LAK on r2SCAN geometries run on crystalline GaAs (F-43m) containing 6.25 Mg_Ga impurities per hundred Ga sites (1.4×10²¹ cm⁻³), periodic dopants in charge state q = 0, undoped lattice parameters from r2SCAN, w/o SOC (remark: not checked against measurements) finished: calculated band gap of the undoped host = 1.404 eV
HSE06 on r2SCAN geometries run on gallium-doped 3C-SiC (F-43m) with [Ga_Si] = 7.6×10²⁰ cm⁻³ (1.56% of that sublattice), periodic dopants in charge state q = 0, undoped lattice parameters from r2SCAN, w/o SOC (remark: not checked against measurements) finished: calculated band gap of the undoped host = 2.223 eV
TASK on r2SCAN+rVV10 geometries run on V-doped 2H-MoSe2 (P63/mmc, 12.5% of Mo sites substituted, 2.0×10²¹ cm⁻³), layered crystal in bulk form, neutral dopant superlattice, r2SCAN+rVV10 cell parameters of the undoped host, SOC excluded (remark: not checked against measurements) finished: calculated band gap of the undoped host = 1.223 eV
TASK on r2SCAN geometries run on Zn-site-doped ZnO (P63mc, [Sb]/([Sb]+[Zn]) = 6.25%, N_Sb = 2.6×10²¹ cm⁻³), periodic array of neutral dopants, at the undoped r2SCAN lattice, site symmetry 1, no spin-orbit coupling (remark: not checked against measurements) finished: calculated band gap of the undoped host = 2.068 eV
TASK on r2SCAN geometries run on InP (F-43m) with Ge on 3.7% of the P sites (7.3×10²⁰ cm⁻³), periodic array of neutral dopants, at the undoped r2SCAN+rVV10 lattice, no spin-orbit coupling (remark: not checked against measurements) finished: calculated band gap of the undoped host = 1.835 eV
LAK on r2SCAN+rVV10 geometries run on 2H-MoSe2 (P63/mmc) with As on 6.25% of the Se sites (2.0×10²¹ cm⁻³), bulk layered crystal, periodic array of neutral dopants, at the undoped r2SCAN+rVV10 lattice, no spin-orbit coupling (remark: not checked against measurements) finished: calculated band gap of the undoped host = 1.062 eV
r2SCAN run on R3m phase of InGaZnO4 with titanium impurities occupying 4% of the gallium lattice sites (4.9×10²⁰ per cm³), crystalline, Ga and Zn in distinct layers, ordered neutral dopants, lattice constants fixed at pristine r2SCAN values, SOC neglected (remark: not checked against measurements) finished: calculated band gap of the undoped host = 1.749 eV
LAK on r2SCAN geometries run on zinc-blende SiC (3C, F-43m) with 3.12% N substitution on the C sublattice (1.5×10²¹ dopants/cm³), periodic dopants in charge state q = 0, undoped lattice parameters from r2SCAN, w/o SOC (remark: not checked against measurements) finished: calculated band gap of the undoped host = 2.134 eV
HSE06 on r2SCAN geometries run on InGaZnO4 (R3m) with F on 6.25% of the O sites (3.1×10²¹ cm⁻³), crystal with Ga and Zn in separate layers, periodic array of neutral dopants, site beside 1 Ga and 3 Zn, at the undoped r2SCAN lattice, site symmetry 3m, no spin-orbit coupling (remark: not checked against measurements) finished: calculated band gap of the undoped host = 2.996 eV
LAK on r2SCAN geometries run on Si3Ge in the P-4m2 structure with 6.25% substitution of Ge by Sb (7.5×10²⁰ cm⁻³), ordered alloy, neutral dopants in a periodic supercell, undoped r2SCAN lattice parameters, without SOC (remark: not checked against measurements) finished: calculated band gap of the undoped host = 0.929 eV
LAK on r2SCAN geometries run on C-substituted InAs (F-43m, 1.56% C occupancy on the In site, 2.8×10²⁰ cm⁻³), periodically arranged neutral impurities, cell dimensions from r2SCAN+rVV10 for the undoped crystal, no spin-orbit interaction (remark: not checked against measurements) finished: calculated band gap of the undoped host = 0.594 eV
LAK on r2SCAN geometries run on N-substituted SiGe (F-43m, 3.7% N occupancy on the Si site, 8.7×10²⁰ cm⁻³), ordered alloy, neutral dopants in a periodic supercell, undoped r2SCAN lattice parameters, without SOC (remark: not checked against measurements) finished: calculated band gap of the undoped host = 1.111 eV